We ran PET-OMat-S (machine-learned potential) on Ag3 Mn3 Te8 V1 (R-3m) and found that its minimum optical phonon frequency ω_min at the Γ point (imaginary modes negative) is 23.83 cm-1.
We ran PET-OMAD-S (machine-learned potential) on ordered Ge0.5Sn0.5S0.25Te0.75 (Pmmm) and found that its minimum optical phonon frequency ω_min at the Γ point (imaginary modes negative) is -144.3 cm-1.
When Co3 Mn1 (P-6m2) is calculated with rVV10 (remark: doubtful), the minimum optical phonon frequency ω_min at the Γ point (imaginary modes negative) is 121.3 cm-1.
We ran GGA-PBEsol on Cr4Mo (R-3m) and found that its minimum optical phonon frequency ω_min at the Γ point (imaginary modes negative) is 244.4 cm-1.
We ran PET-OMat-S (machine-learned potential) on Ga5 N6 Sc1 (Pmm2) and found that its minimum optical phonon frequency ω_min at the Γ point (imaginary modes negative) is 95.06 cm-1.
When Ge1 Ni3 Te4 (I-42m) is calculated with PET-OMat-S (machine-learned potential), the minimum optical phonon frequency ω_min at the Γ point (imaginary modes negative) is 52.25 cm-1.
We ran GGA-PBEsol on ordered Si0.5Ge0.5 (P-6m2) (-1.5% biaxial strain in the (10-10) plane) and found that its minimum optical phonon frequency ω_min at the Γ point (imaginary modes negative) is 56.42 cm-1.
When Fe1 P6 Pt1 (C2/m) is calculated with PET-OMat-S (machine-learned potential), the minimum optical phonon frequency ω_min at the Γ point (imaginary modes negative) is 139.9 cm-1.
We ran CHGNet 0.3.0 (machine-learned potential) on Co2 Cu1 I1 O6 (R3) and found that its minimum optical phonon frequency ω_min at the Γ point (imaginary modes negative) is 80.95 cm-1.
We ran r²SCAN on Ag2CaSiSSe3 (Cm) and found that its minimum optical phonon frequency ω_min at the Γ point (imaginary modes negative) is 15.64 cm-1.
When Fe1 Ga1 Rh2 (P4/mmm) is calculated with PET-OMat-S (machine-learned potential), the minimum optical phonon frequency ω_min at the Γ point (imaginary modes negative) is 126.2 cm-1.
We ran r²SCAN+D3(BJ) on C20H8N2S4 (P2_1) (at 3 GPa) and found that its minimum optical phonon frequency ω_min at the Γ point (imaginary modes negative) is 13.88 cm-1.
When Fe7 Ni2 (P-3m1) is calculated with r²SCAN, the minimum optical phonon frequency ω_min at the Γ point (imaginary modes negative) is 140.2 cm-1.
We ran rVV10 on As2 Bi4 O3 (P-3m1) and found that its minimum optical phonon frequency ω_min at the Γ point (imaginary modes negative) is -107.1 cm-1.
When Mn2 Pb1 S6 (P-31m) is calculated with GGA-PBEsol (remark: not the ground state), the minimum optical phonon frequency ω_min at the Γ point (imaginary modes negative) is 49.95 cm-1.
When Al1 Ni2 V1 (P4/mmm) is calculated with vdW-DF-cx, the minimum optical phonon frequency ω_min at the Γ point (imaginary modes negative) is 165.0 cm-1.
We ran GGA-PBEsol on Hg1 K1 Sb1 Sr1 (P-43m) and found that its minimum optical phonon frequency ω_min at the Γ point (imaginary modes negative) is 23.06 cm-1 and its birefringence Δn (n_e − n_o) is 0.000.
We ran SevenNet-l3i5 (machine-learned potential) on Ag3 Na1 Te4 V1 (P-43m) and found that its minimum optical phonon frequency ω_min at the Γ point (imaginary modes negative) is -28.03 cm-1.
We ran GGA-PBEsol on Mg2ZrGeO6 (R3) and found that its minimum optical phonon frequency ω_min at the Γ point (imaginary modes negative) is 203.4 cm-1, its average ε_∞ is 4.149, its direction-averaged n(0) is 2.037 and its birefringence Δn (n_e − n_o) is -0.013.
We ran PBEsol+D3(BJ) on CaSiN2 (I-42d) and found that its minimum optical phonon frequency ω_min at the Γ point (imaginary modes negative) is 186.4 cm-1.
We ran PET-OMat-S (machine-learned potential) on Cd1 Ga2 Ni6 (C2/m) and found that its minimum optical phonon frequency ω_min at the Γ point (imaginary modes negative) is -52.46 cm-1.
When F6 Fe1 Ga1 In1 (C2) is calculated with PET-OMat-S (machine-learned potential), the minimum optical phonon frequency ω_min at the Γ point (imaginary modes negative) is 50.92 cm-1.
When Ni4 Zr3 (I4/mmm) is calculated with MACE-MPA-0 (machine-learned potential), the minimum optical phonon frequency ω_min at the Γ point (imaginary modes negative) is 60.12 cm-1.
When Al2 In1 P2 Sb1 (Cm) is calculated with HSE, the minimum optical phonon frequency ω_min at the Γ point (imaginary modes negative) is 72.63 cm-1.
We ran GGA-PBEsol on Co1 Pd5 (R32) and found that its minimum optical phonon frequency ω_min at the Γ point (imaginary modes negative) is 88.90 cm-1.
We ran MACE-MPA-0 (machine-learned potential) on Al2 As4 Ga4 P1 Sb1 (Cm) and found that its minimum optical phonon frequency ω_min at the Γ point (imaginary modes negative) is 62.73 cm-1.
When Co1 Nb1 Ru2 (Pmm2) is calculated with SevenNet-l3i5 (machine-learned potential), the minimum optical phonon frequency ω_min at the Γ point (imaginary modes negative) is 54.08 cm-1.
We ran SevenNet-l3i5 (machine-learned potential) on O6 Pb2 Sn1 Zr1 (P4/mmm) and found that its minimum optical phonon frequency ω_min at the Γ point (imaginary modes negative) is -117.5 cm-1.
We ran PET-OMAD-S (machine-learned potential) on Ag1 Au1 Ge1 Te4 Zn1 (I-4) and found that its minimum optical phonon frequency ω_min at the Γ point (imaginary modes negative) is 24.97 cm-1.
We ran GGA-PBEsol on NbRu5C4 (P4/mmm) and found that its minimum optical phonon frequency ω_min at the Γ point (imaginary modes negative) is -172.8 cm-1.
We ran HSE06+D3(BJ) on CH6F6N3As (R-3m) (at 1.5 GPa) and found that its minimum optical phonon frequency ω_min at the Γ point (imaginary modes negative) is 58.38 cm-1.
When ordered Hf0.5Ti2.5C2 (P3m1) is calculated with GFN1-xTB (tight binding), the minimum optical phonon frequency ω_min at the Γ point (imaginary modes negative) is -51.79 cm-1.